First-principles data

r2SCAN meta-GGA gives cleavage through a sheet of Pd on Ir sites in the (111) plane of Ir (Fm-3m) (3.91 Pd per nm² or 1 per 4 primitive cells of the plane, neutral cell, cut between atomic planes 2.22 Å apart) (remark: not checked against measurements) a Griffith work of fracture after relaxation (both fracture surfaces together) of 4.70 J/m².